Within r2SCAN, MoPt2 in C2/m (no spin) is found to have a formation energy per atom of -0.39 eV per atom.

Ti2NbWC4 in P2/m was studied in r2SCAN, where its formation energy per atom equals -0.67 eV per atom.

Within r2SCAN+rVV10, TiSeI in P21/c is found to have a formation energy per atom of -1.11 eV per atom.

Ni2TaAl in Fm-3m was studied in r2SCAN+rVV10, where its formation energy per atom equals -0.47 eV per atom.

CuPdTe2 in P-3m1 was studied in PBEsol, where its formation energy per atom equals -0.21 eV per atom.

La8LuSc5Al2O24 in P-1 was studied in r2SCAN, where its formation energy per atom equals -3.74 eV per atom.

RhIr2Sn3 in P63/mmc was studied in r2SCAN, where its formation energy per atom equals -0.33 eV per atom.

Re3CN in R3m was studied in r2SCAN, where its formation energy per atom equals -0.01 eV per atom.

Hf2CI2 in P-3m1 was studied in r2SCAN, where its formation energy per atom equals -0.95 eV per atom.

ordered BeGe0.5Si0.5As2 in I-4 was studied in HSE06, where its formation energy per atom equals -0.27 eV per atom.

Within r2SCAN, Li2ScHO2 in P-3m1 is found to have a formation energy per atom of -2.27 eV per atom.

When CaMoO3 (Pnma) is measured, the formation enthalpy is -299.4 kcal/mol, or -2.597 eV/atom (298 K). orthorhombic CaMoO3 was studied in r2SCAN, where its formation energy per atom equals -2.61 eV per atom.

YMnAsO6 in P312 was studied in r2SCAN, where its formation energy per atom equals -2.39 eV per atom.

Within r2SCAN+rVV10, Na2PrAsSeS3 in P21 is found to have a formation energy per atom of -1.33 eV per atom.

CsPrMgS3 in Cmcm was studied in r2SCAN+rVV10, where its formation energy per atom equals -1.93 eV per atom.

Sc3CCl3 in I4132 was studied in r2SCAN, where its formation energy per atom equals -1.80 eV per atom.

BaBeSi in P63/mmc was studied in r2SCAN, where its formation energy per atom equals -0.23 eV per atom.

Within r2SCAN+rVV10, ScMgPt2 in P4/mmm is found to have a formation energy per atom of -1.11 eV per atom.

CuBe2BS4 in I-4 was studied in HSE06, where its formation energy per atom equals -0.79 eV per atom.

MnFe2TiO6 in R3 was studied in r2SCAN+U, where its formation energy per atom equals -2.24 eV per atom.

Measurements on MnBi (NiAs type, P63/mmc) find a formation enthalpy of -20.1 kJ/mol (298 K). MnBi in P63/mmc was studied in r2SCAN, where its formation energy per atom equals 0.00 eV per atom.

Within r2SCAN, Re3H in P-3m1 is found to have a formation energy per atom of 0.02 eV per atom.

Within r2SCAN+rVV10, ZrRuIrIn in F-43m is found to have a formation energy per atom of -0.67 eV per atom.

Sc2PoS2 in Immm was studied in r2SCAN+rVV10, where its formation energy per atom equals -1.81 eV per atom.